DFT results

Ti2HfGeO8 (Imm2, no. 44), on the lattice of HfSn2GeO8
functional: PBE
mean distance to the nearest neighbour: 1.996 Å
mean distance from the Ti site to its 6 nearest neighbours: 2.042 Å

GeBi2Te4, two-dimensional crystal, +2% biaxial strain in its plane
functional: PBEsol
mean distance to the nearest neighbour: 3.026 Å
height between the outermost atoms: 10.71 Å
shortest distance from Ge to its first shell of neighbours: 2.998 Å
longest distance from Ge to its first shell of neighbours: 2.998 Å

Nb3CN (R3m, no. 160), on the lattice of Zr3CN
functional: PBEsol
mean distance to the nearest neighbour: 2.242 Å
mean distance from the Nb site to its first shell of neighbours: 2.280 Å

AlY3O6 (Cm, no. 8), +0.75% shear strain between [100] and [010]
functional: PBE
mean distance to the nearest neighbour: 2.063 Å
shortest distance from Al to its first shell of neighbours: 1.742 Å
longest distance from Al to its first shell of neighbours: 1.910 Å